According to PET-OMat-S (machine-learned potential), Nb5Pd2 (I4/mmm) (remark: without LO-TO splitting) has a highest phonon wavenumber at q = 0 (without LO–TO splitting) of 221 cm^-1.
At the PBEsol level, AuCoCuSn3 (P-3m1) (remark: without LO-TO splitting) shows a highest phonon wavenumber at q = 0 (without LO–TO splitting) of 240 cm^-1.
According to MACE-MPA-0 (machine-learned potential), Cu3Ni2Pt (Cm) (remark: without LO-TO splitting) has a highest phonon wavenumber at q = 0 (without LO–TO splitting) of 244 cm^-1.
At the PBEsol level, Bi2O6Zn (P-31m) (remark: without LO-TO splitting) shows a highest phonon wavenumber at q = 0 (without LO–TO splitting) of 535 cm^-1.